Simulation summary

Calculations on S(C) in Ta4NbC4 (space group I4/m) (1-in-16 replacement) with MACE-MPA-0 (machine-learned potential) yield a substitution energy of 0.98 eV.

With r²SCAN+rVV10, we obtain for Pb(Mg) in RbMgCl3 (space group Pm-3m) (1-in-7 replacement) a substitution energy of 3.10 eV.